Task: estimate the harmonic transition-state theory on RPBE//rev-vdW-DF2 result for the reaction CCHCHCC* → CCHCHC* + C* on Ru(0001).
Answer: log10(k$_1$/s⁻¹), forward step, T = 200 °C 1.2, log10(k$_1$/s⁻¹), forward step, T = 300 °C 3.3, log10(k$_1$/s⁻¹), forward step, T = 400 °C 4.7 and log10 of the backward rate constant in site⁻¹ s⁻¹ at 300 °C and unit coverages -1.7

Task: estimate the harmonic transition-state theory on RPBE//rev-vdW-DF2 result for the reaction MoO(CH2CHCH2)* → Mo(CH2CHCH2)* + O* on Mo(321).
Answer: log10(k$_1$/s⁻¹), forward step, T = 200 °C 6.3, log10(k$_1$/s⁻¹), forward step, T = 300 °C 7.5, log10(k$_1$/s⁻¹), forward step, T = 400 °C 8.3 and log10 of the backward rate constant in site⁻¹ s⁻¹ at 300 °C and unit coverages 5.6